Q: What does r2SCAN with HSE06 band edges give for Y5Ge3 on AlN(000-1) (remark: this method failed its lab check)?
A: The electron barrier height is 2.43 eV and the hole barrier height is 3.17 eV.

Q: What does r2SCAN+rVV10 with HSE06 band edges give for Sn (101)/1L GaS (remark: this method failed a lab check: a barrier's change between two contacts, against spectra)?
A: The electron barrier height is 0.57 eV and the hole barrier height is 2.705 eV.

Q: What does r2SCAN+rVV10 with HSE06 band edges give for Pm-3m ScAl3(100) on P-3m1 SrMg2Sb2(0001) (remark: this method failed a lab check: a barrier's change between two metals on one substrate)?
A: The electron barrier height is 0.56 eV and the hole barrier height is 0.74 eV.

Q: What does r2SCAN with HSE06 band edges give for MoSi₂ on Ge (111)?
A: The electron barrier height is 0.72 eV and the hole barrier height is -0.07 eV.

Task: estimate the r2SCAN with HSE06 band edges result for V₂Ga₅ on Si (110) (remark: this method failed its lab check).
Answer: electron barrier height 0.73 eV and hole barrier height 0.39 eV

Task: estimate the r2SCAN+rVV10 with HSE06 band edges result for Ir (111) deposited on SrTe (100) (remark: this method failed a lab check: a barrier's change between two metals on one substrate).
Answer: electron barrier height 0.66 eV and hole barrier height 1.53 eV

Q: What does r2SCAN+rVV10 with HSE06 band edges give for P63/mmc Sr(0001) on R-3m YOF(0001) (remark: this method failed a lab check: a barrier's change between two metals on one substrate)?
A: The electron barrier height is 0.77 eV and the hole barrier height is 5.89 eV.

Q: What does r2SCAN with HSE06 band edges give for Zr₂Si on Si (110), with In segregated at the interface (remark: this method failed its lab check)?
A: The electron barrier height is 0.40 eV and the hole barrier height is 0.72 eV.